Simulation summary

OH-terminated amorphous SiO$_2$ (4.1 OH nm⁻²), band of the O-H stretch of hydrogen-bonded OH bonded to Si (the lower in wavenumber of 2 such; 2 modes per cell) at the reacting site after the step O-H* + Si(nPr)(OMe)3 → O-Si(OMe)3* + C3H8, 1.5 nm² cell by r2SCAN+rVV10 (remark: such values missed their lab check in r2SCAN+rVV10; one small patch, and a learned potential made the glass; the product may have lower forms) => harmonic wavenumber (intensity-weighted mean) 3391 cm-1, harmonic wavenumber with D in place of H 2477 cm-1